Formula, Symmetry, Theory, Energy above the convex hull [meV/atom], Cohesive energy [eV/atom], ρ [g/cc], ΔHf (incl. SOC) [eV/atom]
Mg2HgS3, Fdd2, r²SCAN, 34, 3.29, 4.04, -1.169